Calculated properties

| formula | case | method | remark | Bader effective charge of cobalt in the ground state [e] | final-state partial charge on Co from Bader analysis, including the charge of the core hole [e] | m_spin at the Co site (ground state) [μ_B] | local spin magnetic moment on Co in the core-hole state [μ_B] |
|---|---|---|---|---|---|---|---|
| bare Co(0001) | surface Co atom (bonded to 9 Co, and to B of the adsorbate; level with the adsorbate-free surface's top heavy atom) beside the adsorbed product of the step B2H6 → H* + B2H5* (B2H6 dissociates at its B-H bond), coverage 1.19 per nm² | r²SCAN on r²SCAN+rVV10 geometries | the product may have lower forms | 0.01 | -0.09 | 1.73 | 0.44 |